First-principles data

Experimentally, LiLuF4 (I41/a) has a band gap of 11.0 eV (scheelite). When scheelite-type LLF is calculated with PBE+D3, the calculated band gap is 7.5 eV.